First-principles data

| formula | system | theory | remark | result |
|---|---|---|---|---|
| Ir(EtCp)(chd) adsorbed on Ir(211) precovered with 1.6 (EtCp) per nm² | 1.82 nm² cell, chd: 1,3-cyclohexadiene | r²SCAN+rVV10//rev-vdW-DF2 | the same calculation in rev-vdW-DF2 missed its lab check on clean surfaces | surface binding energy of the adsorbate, E<sub>b</sub> (negative if bound) -3.62 eV |
| adsorbed WF<sub>6</sub> on amorphous HfO<sub>2</sub> at an OH coverage of 6.7 groups per nm² | undissociated, 0.84 molecules/nm² | RPA@PBEsol//r²SCAN+rVV10 | not checked against measurements; partly dissociated, with a bond stretched by over 18%; one small patch, and a learned potential made the glass; a bond of the surface opens | adsorption energy, negative when adsorption is favourable -1.88 eV |
| NbCl<sub>5</sub> adsorbate on a hydroxylated α-Al<sub>2</sub>O<sub>3</sub>(0001) surface with a bridging OH coverage of 15.3 per nm² | undissociated, 0.73 molecules/nm² | r²SCAN+rVV10 | not checked against measurements; a bond of the surface opens | adsorption energy, negative when adsorption is favourable -1.26 eV |
| 1,2,4-triazole adsorbed on α-cristobalite SiO2(101) with 2.4 OSiMe3 and 2.4 OH per nm² | coverage 0.61 per nm², intact | RPBE-D3//r²SCAN+rVV10 | not checked against measurements; distant slab atoms move, so it may depend on the cell's size; one of several forms of this termination | adsorption energy, negative when adsorption is favourable -0.77 eV |
| SiH<sub>3</sub>Cl adsorbed on the Mo(111) surface | - | optB88-vdW//rev-vdW-DF2 | the same calculation in rev-vdW-DF2 missed its lab check; some starts fell apart, so it may be short-lived | surface binding energy of the adsorbate, E<sub>b</sub> (negative if bound) -1.86 eV; energy of formation from SiH<sub>4</sub>(g), HCl(g) and H<sub>2</sub>(g) -2.64 eV |
| AsH3 adsorbed on bare Ru(0001) | coverage 0.99 per nm², intact | RPBE | the same calculation in r2SCAN+rVV10 missed its lab check; at best metastable, as a reacted form is lower in r2SCAN+rVV10 | adsorption energy, negative when adsorption is favourable -0.73 eV |
| Rh(C2H4)2(acac) adsorbed on Rh(111) precovered with 23.5 B per nm² | 1.57 nm² cell, acac: acetylacetonate | rev-vdW-DF2 | this method missed its lab check on clean surfaces; an adsorbed state may be short-lived; the layer has a lower arrangement that the search missed; the search may have missed a lower arrangement of the layer | surface binding energy of the adsorbate, E<sub>b</sub> (negative if bound) -2.04 eV |
| NH<sub>3</sub>/NiAl(110), clean surface | undissociated, 1.08 molecules/nm² | vdW-DF2 | the same calculation in r2SCAN+rVV10 missed its lab check | adsorption energy, negative when adsorption is favourable -0.64 eV |
| atomic Cl adsorbed on Ge(110), with one H on each top Ge atom | coverage 0.74 per nm² | r²SCAN+rVV10 | not checked against measurements; a bond of the surface opens | adsorption energy, negative when adsorption is favourable -1.67 eV; binding energy relative to ½ Cl<sub>2</sub> (negative = more stable than ½ Cl<sub>2</sub>) -0.36 eV |
| Al(C<sub>2</sub>H<sub>5</sub>)Cl<sub>2</sub> on Al/Co-terminated CoAl(110) | - | rev-vdW-DF2 | this method missed its lab check; some starts fell apart, so it may be short-lived | surface binding energy of the adsorbate, E<sub>b</sub> (negative if bound) -1.86 eV; E<sub>f</sub> (vs. Al(s), CH<sub>4</sub>(g), HCl(g), H<sub>2</sub>(g)) -2.62 eV |
| surface-bound Br atom on Al-terminated Al<sub>3</sub>Ti(110) | - | RPBE//rev-vdW-DF2 | the same calculation in rev-vdW-DF2 missed its lab check | surface binding energy of the adsorbate, E<sub>b</sub> (negative if bound) -2.84 eV; formation energy ΔE<sub>f</sub> with respect to gaseous HBr and H<sub>2</sub> -1.24 eV |
| Al(N(CH<sub>3</sub>)<sub>2</sub>)Cl<sub>2</sub> adsorbed at the (100) face of RuAl with Al termination | - | rev-vdW-DF2 | this method missed its lab check | surface binding energy of the adsorbate, E<sub>b</sub> (negative if bound) -2.90 eV; formation energy w.r.t. Al(s) + CH<sub>4</sub>(g) + NH<sub>3</sub>(g) + HCl(g) + H<sub>2</sub>(g) -3.44 eV |